DFT results

unsupported 8-cation-layer (011) slab cleaved from ferroelectric o-HfO2 (Pca21), bulk polarization along c, 1×2 supercell, F⁻ bound to the positive termination and F in place of O on the negative one, 1 of each per 74 Å² cell by r²SCAN+rVV10 (remark: not checked against measurements) → polar displacement in the middle of the film as a fraction of the bulk value, along the bulk displacement direction 60 %, absolute in-plane polar displacement of the cations with respect to the anions at mid-film 0.108 angstrom, polar displacement of cations relative to anions at the film center, toward the positive surface 0.138 angstrom
unsupported 3-cation-layer (111) slab cleaved from ferroelectric o-ZrO2 (Pca21), polar along c, both faces bare by r²SCAN+rVV10 (remark: not checked against measurements) → polar displacement in the middle of the film as a fraction of the bulk value, along the bulk displacement direction 68 %, absolute in-plane polar displacement of the cations with respect to the anions at mid-film 0.205 angstrom, polar displacement of cations relative to anions at the film center, toward the positive surface 0.053 angstrom
a free-standing (100) film of 6 cation layers cut from polar orthorhombic (Pca21) Hf0.5Zr0.5O2, polar axis c, Hf and Zr in alternate planes, with 2 HCl taken up on each face per 26 Å² cell by r²SCAN+rVV10 (remark: not checked against measurements) → polar displacement in the middle of the film as a fraction of the bulk value, along the bulk displacement direction 95 %, absolute in-plane polar displacement of the cations with respect to the anions at mid-film 0.273 angstrom, polar displacement of cations relative to anions at the film center, toward the positive surface 0.006 angstrom